Simulation summary

WTe$_{0.733}$Se$_{1.267}$ [P6$_{3}$/mmc, #194], random alloy
functional: HSE06
E$_{c}$(K) − E$_{VBM}$: 1.77 eV

Dy$_{2}$OS$_{2}$ [Pnma, #62], F$_{O}$
functional: DD-RSH-CAM
remark: further charges may be stable; 4f levels left out
donor level (+/0) above E$_{v}$: 3.57 eV
donor ionization energy (+/0): 0.03 eV

RhSF [P3m1, #156], N$_{S}$
functional: r2SCAN+rVV10 with HSE06 band edges
ZPL position for hole capture by a center of charge -1: 1.59 eV
lattice reorganization energy λ (h⁺ capture, initial q = -1): 0.46 eV
mean phonon energy of the q → q + 1 hole-capture transition with q = -1: 53 meV
lower bound on the HR factor for hole capture at charge -1: 8.7
classical hole capture barrier (q = -1): 0.70 eV
peak emission energy E$_{em}$ for hole capture at charge -1 (if radiative): 1.13 eV

xenotime-type ScAsO$_{4}$, As$_{Sc}$
functional: r2SCAN with HSE06 band edges
remark: further charges may be stable
double donor level (2+/+) above E$_{v}$: 1.36 eV
double donor level (2+/+) below E$_{c}$: 4.64 eV
donor level (+/0) above E$_{v}$: 1.51 eV
donor ionization energy (+/0): 4.50 eV

Mg4Te3S [Pmn21], Al on Mg's site, site 2a at 0 0.83 0.45, in the growth that favours it most
functional: r2SCAN+rVV10 with HSE06 band edges
defect formation enthalpy with the Fermi energy at midgap: 0.05 eV

Sr$_{8}$Cu$_{3}$In$_{4}$N$_{5}$(001) surface [Immm, #71], terminated by half a plane of Sr over CuN$_{2}$
functional: r2SCAN
vacuum work function: 2.20 eV

Y$_{7}$Pd$_{2}$Se$_{2}$(100) surface [Imm2, #44], terminated by Y$_{7}$Pd$_{2}$Se$_{2}$ over Y$_{7}$Pd$_{2}$Se$_{2}$
functional: r2SCAN
isotropic part of the surface stress tensor (positive for tension): 1.4 N/m

InGaZnO$_{4}$ [P2/m, #10], N$_{O}$–V$_{Ga}$ center, ordered alloy phase
functional: r2SCAN
remark: the host may rearrange around N_O–v_Ga(+2)
metastable triple donor level (3+/2+) above E$_{v}$: -0.31 eV

laurionite-type Pb(OH)I, self-trapped electron
functional: r2SCAN
self-trapping energy: 0.04 eV
trap level below the conduction band edge: 0.71 eV
lattice deformation energy: 0.67 eV

LiAlTe2 [I-42d], Al on Te's site
functional: r2SCAN+rVV10 with HSE06 band edges
remark: further charges may be stable
double acceptor level (−/2−) above E$_{v}$: 2.89 eV
double acceptor level (−/2−) below E$_{c}$: 0.19 eV

Ta$_{2}$V$_{0.5}$Co$_{0.5}$O$_{6}$ [P4$_{2}$/mnm, #136], random alloy
functional: r2SCAN+U
ΔE$_{f}$: -2.92 eV atom⁻¹

2H-WS$_{2}$, V$_{S}$–V$_{W}$ center
functional: r2SCAN
remark: a lower state of v_S–v_W(-1) may be missing
E$_{b}$ (positive = bound) for (V$_{S}$–V$_{W}$)′ from V$_{S}^{×}$ + V$_{W}$′: 1.81 eV